Computed values

When the (010) face of LaFe2C2 [Fddd] (t_film = 8.5 Å) is calculated with OFR2 (remark: doubtful: it includes the strain energy of another functional's geometry), the γ_surf is 1.52 J/m2.

When a substitutional Pb impurity at the Ga site in ordered In0.5Ga0.5As0.5Sb0.5 [Pmn2_1] (site fraction 1/8) is calculated with rVV10 (remark: doubtful: it includes the strain energy of another functional's geometry), the substitutional energy is 1.01 eV.

When Cu substituting for Co (site 2 of 2) in Fe6Co2Pd3Ni [P4mm] (25% Cu) is calculated with GGA-PBEsol, the average DOS within approximately ±0.4 eV of the Fermi level is 0.815 states/eV per atom, the spin polarization near EF is -52.09 %, the total magnetic moment per cell is 41.05 μB and the largest local spin magnetic moment μ_spin is 2.902 μB.

When a substitutional Ba impurity at the Rb site (site 1 of 2) in rubidium chloride (RbCl) [R3m] (site fraction 1/14) is calculated with r²SCAN+D4 (remark: doubtful: the moment doesn't fit the electron count, so bands are partly filled on this k-mesh), the total magnetic moment per cell is 0.749 μB and the largest local spin magnetic moment μ_spin is 0.013 μB.

We ran r²SCAN on the (10-11) face of La2CuAl6Si4 [R-3m] (t_film = 3.6 Å) and found that its average DOS within approximately ±0.2 eV of the Fermi level is 0.491 states/eV per atom.

We ran r²SCAN on a neutral O monovacancy (site 2 of 2) in Cd2HfSnO6 [R3] (cell size N_atoms = 30) (remark: doubtful: the cells may differ in a second way, such as a distortion that only some of them made, so their differences needn't come from the stated change) and found that its mean outward relaxation of the nearest neighbours around the defect is -0.134 Å and its max. displacement of host atoms is 0.750 Å.

When neutral antisite Au on the vanadium sublattice in Hf2VAuC [P4/mmm] (cell size N_atoms = 30) is calculated with r²SCAN, the average DOS within approximately ±0.4 eV of the Fermi level is 0.432 states/eV per atom, the spin polarization near EF is 2.31 %, the total magnetic moment per cell is 6.942 μB and the largest local spin magnetic moment μ_spin is 1.437 μB.

We ran GGA-PBEsol on Al substituting for Mg in MgIrP [Pnma] (1 in 8) and found that its substitutional energy is 0.94 eV.